DFT results

crystal & space group & theory & result \\
\hline
Fe4Si2Zr & Pnnm & r²SCAN & Zr RMS displacement per axis at 0 K 0.038 angstrom; Fe RMS displacement per axis at 0 K 0.039 angstrom; Si RMS displacement per axis at 0 K 0.046 angstrom \\
D022 NbPd3 & I4/mmm & r²SCAN & Nb RMS displacement per axis at 0 K 0.035 angstrom; Pd RMS displacement per axis at 0 K 0.034 angstrom \\
AtCa2N & R-3m & r²SCAN & Ca RMS displacement per axis at 0 K 0.051 angstrom; N RMS displacement per axis at 0 K 0.065 angstrom; At RMS displacement per axis at 0 K 0.036 angstrom \\
Mg2SeBr2 & R-3m & r2SCAN+rVV10 & Mg RMS displacement per axis at 0 K 0.061 angstrom; Se RMS displacement per axis at 0 K 0.043 angstrom; Br RMS displacement per axis at 0 K 0.047 angstrom \\